Calculated properties

Crystal	Space group	experiment	Theory	Remark	Bulk modulus B$_{0}$ [GPa]
rocksalt GaAs	-	GaAs (F-43m): bulk modulus 74.8 GPa (single crystal, 300 K, from single-crystal elastic constants)	PET-MAD-S 1.6 (machine-learned potential)	-	82
RuCoSi$_{2}$	P4/mmm	-	PBE	-	229
Mg$_{7}$V	Fm-3m	-	PBE	not the ground state	40
LuScN$_{2}$	C2/m	-	PET-OMAD-S (machine-learned potential)	-	185